DFT results

amorphous-phase InGaZnO4, reaction Ga-O + H2 → Ga-H + H-O of one molecule with one Ga-O bond, at one 2.11 Å bond picked as typical, with the attacked Ga bonded to 5 O, and the leaving O to 1 Zn, 2 In and 1 Ga at angles of 98°, 110° and 139° to the bond, with the molecule beside it, before it reacts; r2SCAN+rVV10 (remark: a learned potential made the glass); q_Bader(attacked Ga) 1.95 e; q_Bader(leaving O) -1.28 e; Bader charge q of the attacking H from the incoming molecule 0.02 e; Bader charge q(H) of the transferred atom -0.04 e